YSc2GaN4 [Pmmm] by TASK -> hole mass (harmonic mean over directions) 0.416 m_e
RbBaSb [F-43m] by MGGAC -> mean electron mass 1.07 m_e
Y3ScAl4Ge4 [Cm] by r2SCAN -> energy of formation -0.7 eV/atom
HgGa2Se2 [R-3m] by LDA -> energy of formation -0.4 eV/atom
InAl7N5As2P [Pm] by PBEsol -> bulk modulus 116 GPa
SrB2C2 [I4/mcm] by SG4 -> calculated band gap 0.3 eV
LaNi2Ga [P63/mmc] by PBEsol -> phonon-limited resistivity at 300 K 29 μΩ cm
ordered Ga0.5In0.5AlO3 [P-3m1] by r2SCAN -> energy of formation -2.6 eV/atom